Simulation summary

crystal  space group  system  method  remark  result
Y5SnSe4  I4/m  (100) slab, 18.3 Å film  HSE06 hybrid DFT  -  theoretical band gap 0.00 eV
Ru7SSi8  P1  far pair  WC  -  theoretical gap between filled and empty levels 0.000 eV
ordered Mg0.4Cd0.6S  I-4m2  -  WC  -  theoretical smallest direct gap 1.870 eV
β-V2O5  P21/m  Ir substituting for V (4-fold site), 1 in 8  r2SCAN+D3(BJ)  doubtful  substitution energy 7.13 eV
MgYAlGe2  P3m1  (11-20) slab, 4.2 Å film  HSE06 hybrid DFT  -  theoretical smallest direct gap 1.229 eV
V2Ru3  I4/mmm  Ti replacing vanadium, 1 in 10  r2SCAN meta-GGA  -  lattice constant a 2.989 Å; lattice constant c 15.28 Å; mean distance from the doped site to its 8 nearest neighbours 2.578 Å; change in volume per atom 0.539 %
Zr3NbTe8  R-3m  -  PET-OMat-S (machine-learned potential)  doubtful: it includes the strain energy of another functional's geometry  formation energy -0.76 eV/atom
body-centered cubic gold  -  (311) slab, 3.4 Å film  DFT (PBEsol)  -  density of states within about 0.2 eV of the Fermi level 0.375 states/eV per atom
HPN2  P212121  (100) slab, 9.3 Å film  DFT (PBEsol)  -  ionization energy 5.94 eV
BaUSi2O8  Cmcm  neutral O interstitial, 24-atom cell  SCAN+rVV10  -  largest spin moment on one atom 1.064 μB
Hf4ZrSe5Te5  P3m1  neutral Hf vacancy (site 2 of 4), 45-atom cell  SCAN+rVV10  -  density of states within about 0.4 eV of the Fermi level 0.199 states/eV per atom
Pd2BiTe3  P-3m1  Se replacing Te, 1 in 18  r2SCAN+SOC  -  density of states within about 0.4 eV of the Fermi level 0.448 states/eV per atom
Sn3CuO4  -  P replacing O (next to 4 Sn) in a sheet, 1 in 16  DFT (PBEsol)  doubtful  work function 4.85 eV
Rb2NiBr5  I4mm  (100) slab, 14.9 Å film  r2SCAN+rVV10  -  largest spin moment on one atom 0.935 μB
CoSbO4  C2/c  -  DFT-LDA  -  theoretical band gap 0.00 eV
LuCo2Ge2  I4/mmm  (100) slab, 7.7 Å film  vdW-DF-cx  -  work function 4.13 eV
Pt2SnBi  P-6m2  (11-20) surface, 10.6 Å film  AM05  doubtful: it includes the strain energy of another functional's geometry  surface energy 0.97 J/m2
cobalt(III) selenide  -  slab model of the (0001) surface, about 10 Å thick, with Fe for the outermost Co  HSE06 hybrid DFT  -  theoretical band gap 0.00 eV
U2MoWB8  Amm2  -  DFT (PBEsol)  -  density of states within about 0.4 eV of the Fermi level 0.811 states/eV per atom; energy of mixing from UMoB4 and UWB4 in the Cmmm structure -0.387 meV/atom
FrTlCl3  R-3  Ba replacing Fr, 1 in 6  DFT (PBEsol)  -  lattice constant a 8.018 Å; lattice constant c 18.15 Å; change in volume per atom -0.486 %
Pt4Cu3Al3  P3m1  neutral Pt vacancy (next to 5 Al, 3 Cu and 3 Pt), 30-atom cell, from the pure elements  HSE06 hybrid DFT  doubtful: it includes the strain energy of another functional's geometry  formation energy 2.32 eV
AgCuHgGeTe4  I-4  Cd replacing Hg, 1 in 5  r2SCAN+D3(BJ)-ATM+SOC  doubtful: it includes the strain energy of another functional's geometry  substitution energy -0.55 eV
Pb2Cd2S3Te  Pm  neutral Te on the S site (site 2 of 3), 32-atom cell, from the pure elements  vdW-DF2  doubtful: it includes the strain energy of another functional's geometry  formation energy 1.53 eV
η-Ti3N2  R-3m  C replacing N, 1 in 14  HSE06 hybrid DFT  doubtful: it includes the strain energy of another functional's geometry  substitution energy 1.56 eV
SrCaNiZn  R3m  (11-20) slab, 6.3 Å film  HISS  -  work function 2.99 eV
Rb2Pt3Se4  Fmmm  -  r2SCAN meta-GGA  -  formation energy -0.80 eV/atom
TiSi3O8  Immm  -  HSE06 hybrid DFT  doubtful: it includes the strain energy of another functional's geometry  energy of mixing from TiO2 and SiO2 in the P42/mnm structure 71.56 meV/atom
rhombohedral chromium(III) chloride  R-3  nanosheet, 2 layers  mBEEF  -  electron affinity 5.15 eV
Ti4C3O  Cmmm  neutral C vacancy (site 1 of 2), 32-atom cell  DFT (PBEsol)  -  density of states within about 0.4 eV of the Fermi level 0.347 states/eV per atom
Mo4MgAl19  P1  middle pair  DFT (PBEsol)  doubtful: the reference from which the result counts may be unsound  interaction energy of the pair (negative for attraction) 0.185 eV
PdAgSn2  P-3m1  (11-20) slab, 10.4 Å film  HSE03  -  theoretical band gap 0.00 eV
Nb3B4  Immm  (010) slab, 4.9 Å film  r2SCAN+rVV10  -  density of states within about 0.2 eV of the Fermi level 0.652 states/eV per atom